- Cu(hfac)(cod)* → Cu(cyclo[CH2CH2CHCHCH2CHCHCH])(hfac)* + H* step on the aluminum-terminated θ-CuAl2(001) surface precovered with 3.8 C2H5 per nm², 1.83 nm² cell, cod: 1,5-cyclooctadiene, hfac: hexafluoroacetylacetonate: RPBE//rev-vdW-DF2 (remark: the surface itself rearranges; the layer rearranges into a higher form than its reference, and a lower one may exist) transition-state energy relative to the gas-phase reactant 2.70 eV
- *IrCl(CO)3 → *Ir(CO)3 + *Cl on Ir(111) predosed with zinc to 15.5 atoms nm⁻², 1.03 nm² cell: optB88-vdW//rev-vdW-DF2 (remark: the same calculation in rev-vdW-DF2 missed its lab check on clean surfaces' barriers; DFT didn't follow the whole path) transition-state energy relative to the gas-phase reactant -1.26 eV
- the reaction Si2H6* → SiH3SiH2* + H* on Co/Si-terminated CoSi(100) precovered with 8.5 Cl per nm², 1.17 nm² cell: RPBE//rev-vdW-DF2 (remark: the layer rearranges into a higher form than its reference, and a lower one may exist) transition-state energy relative to the gas-phase reactant 2.38 eV
- I loss from AlI3* to give AlI2* and I* on the Al-terminated (110) facet of Al3Ti already carrying 15.0 F adatoms per nm², 1.4 nm² cell: rev-vdW-DF2 (remark: this method missed its lab check on clean surfaces' barriers; the layer has a lower arrangement that the search missed; the surface itself rearranges; the layer rearranges into a higher form than its reference, and a lower one may exist; may include a further rebuilding of the surface; any barrier to entering the layer is left out; only an estimate, as no saddle converged) transition-state energy relative to the gas-phase reactant 0.16 eV
- the reaction Ti(N(CH3)2)3(Cp)* → Ti(N(CH3)2)3* + (Cp)* on Si-terminated C54-TiSi2(111) precovered with 13.2 H per nm², 1.82 nm² cell: rev-vdW-DF2 (remark: this method missed its lab check on clean surfaces' barriers; the surface itself rearranges; counts from the reactant's rearranged layer; the top may be too high, as its layer is in a higher form than the reactant's; the search may have missed a lower arrangement of the layer; may include a further rebuilding of the surface) transition-state energy relative to the gas-phase reactant 0.83 eV
- the reaction CH3CH(CH3)OH* → CH3CH(CH3)O* + H* on Rh(111) precovered with 1.9 acac per nm², 1.57 nm² cell, acac: acetylacetonate: RPBE//rev-vdW-DF2 (remark: the barrier may be too high, as the path starts above the reactants' lowest state; any barrier to entering the layer is left out) transition-state energy relative to the gas-phase reactant 1.50 eV
- bond scission step AlH(CH3)2* → Al(CH3)2* + H* on the Al/Sc-terminated (111) facet of Al3Sc at an initial coverage of 8.6 Br* per nm², 1.16 nm² cell: rev-vdW-DF2 (remark: this method missed its lab check on clean surfaces' barriers; the saddle has no imaginary mode on a rigid slab; any barrier to entering the layer is left out) transition-state energy relative to the gas-phase reactant -0.81 eV
- the reaction CH3CH2I* → CH3CHI* + H* on Ru(0001) precovered with 1.3 PhEt per nm², 1.59 nm² cell, PhEt: ethylbenzene: r²SCAN+rVV10//rev-vdW-DF2 (remark: the same calculation in rev-vdW-DF2 missed its lab check on clean surfaces' barriers; any barrier to entering the layer is left out; further bonds break past the saddle; the top lies below the separated reactants or products) transition-state energy relative to the gas-phase reactant -0.49 eV
- the reaction Ni(iPr-dad)2* → Ni(iPr-dad)* + iPr-dad* on Ni/Si-terminated NiSi(111) precovered with 1.3 N(CH3)2 per nm², 1.54 nm² cell, iPr-dad: 1,4-diisopropyl-1,4-diazabutadiene: rev-vdW-DF2 (remark: this method missed its lab check on clean surfaces' barriers; the barrier may be too high, as the path starts above the reactants' lowest state; any barrier to entering the layer is left out; DFT didn't follow the whole path) transition-state energy relative to the gas-phase reactant -0.81 eV
- reaction Al(CH3CH(CH2)CH3)2(iPr-amd)* → Al(CH3CH(CH2)CH3)2* + iPr-amd* on Al-terminated Ni2Al3(10-11), iPr-amd: N,N'-diisopropylacetamidinate: RPBE//rev-vdW-DF2 (remark: the barrier may be far too high, as the path may not begin at the reactant's lowest pose) transition-state energy relative to the gas-phase reactant 1.22 eV
- elementary step Si3H8* ⟶ SiH3SiH2* + SiH3* on NbSi2(10-12) (Si termination) precovered with 7.8 CH3/nm², 1.53 nm² cell: rev-vdW-DF2 (remark: this method missed its lab check on clean surfaces' barriers; the saddle has no imaginary mode on a rigid slab; the surface itself rearranges; the layer rearranges into a higher form than its reference, and a lower one may exist; may include a further rebuilding of the surface; further bonds break past the saddle) transition-state energy relative to the gas-phase reactant 0.68 eV
- *(CH3)3CNH2 → *(CH3)3CNH + *H on Mo(110) predosed with fluorine to 10.7 atoms nm⁻², 1.12 nm² cell: RPBE//rev-vdW-DF2 (remark: the layer has a lower arrangement that the search missed; the layer rearranges into a higher form than its reference, and a lower one may exist; any barrier to entering the layer is left out) transition-state energy relative to the gas-phase reactant 0.77 eV
- Al(C2H5)3* → Al(C2H5)2* + C2H5* over IrAl(110) terminated by Al and Ir, Cl precoverage 6.8 nm⁻², 1.02 nm² cell: optB88-vdW//rev-vdW-DF2 (remark: the same calculation in rev-vdW-DF2 missed its lab check on clean surfaces' barriers; any barrier to entering the layer is left out; the saddle is mainly another motion than the bond's breaking) transition-state energy relative to the gas-phase reactant -1.17 eV
- SiH3CH3* → CH3* + SiH3* step on Si-terminated tetragonal-phase MoSi2(112) at an I pre-coverage of 5.6 nm⁻², 1.24 nm² cell: rev-vdW-DF2 (remark: this method missed its lab check on clean surfaces' barriers; the barrier may be far too high, as the path may not begin at the reactant's lowest pose; the surface itself rearranges; the layer rearranges into a higher form than its reference, and a lower one may exist; the search may have missed a lower arrangement of the layer) transition-state energy relative to the gas-phase reactant 1.92 eV
- MoF5* → MoF4* + F* on the Si-terminated Mo3Si(110) surface with 5.9 CH3/nm² preadsorbed, 1.35 nm² cell: RPBE//rev-vdW-DF2 (remark: the surface itself rearranges; the layer rearranges into a higher form than its reference, and a lower one may exist; further bonds break past the saddle) transition-state energy relative to the gas-phase reactant 0.78 eV, ΔEa,app (covered − clean), with gas-phase reference states 2.15 eV
- reaction Ti(N(CH3)2)2Cl2* → Ti(N(CH3)2)2Cl* + Cl* on Al-terminated γ-TiAl(110) precovered with 7.3 Cl per nm², 1.37 nm² cell: optB88-vdW//rev-vdW-DF2 (remark: the same calculation in rev-vdW-DF2 missed its lab check on clean surfaces' barriers; the layer has a lower arrangement that the search missed; the saddle has no imaginary mode on a rigid slab; the surface itself rearranges; counts from the reactant's rearranged layer; the top may be too high, as its layer is in a higher form than the reactant's; the search may have missed a lower arrangement of the layer; may include a further rebuilding of the surface; the layer is metastable; any barrier to entering the layer is left out) transition-state energy relative to the gas-phase reactant -0.41 eV